First-principles data

PBEsol at r²SCAN's lattice run on AlN, Va(Al)–O(N) pair, Cs geometry, charge q = -2 finished: average O–Al bond length over 3 bonds to the defect O = 1.823 Å